Calculated properties

## Pt₄Cu₅Ge (space group P-1, triclinic)
r2SCAN results
single-crystal elastic constant C44: 81.1 GPa
single-crystal elastic constant C55: 57.7 GPa
single-crystal elastic constant C66: 56.3 GPa
single-crystal elastic constant C14: 11.6 GPa
single-crystal elastic constant C15: 24.3 GPa
single-crystal elastic constant C16: -13.9 GPa

## B2 YCd
r2SCAN results
first-neighbor distance r(Y–Cd): 3.24 angstrom